TiCo6Ge6 (P6/mmm) / r²SCAN / average volume per atom 13 A^3/atom
Ti6Ba4Si4O25 (No. 12) / r²SCAN+U / average volume per atom 13 A^3/atom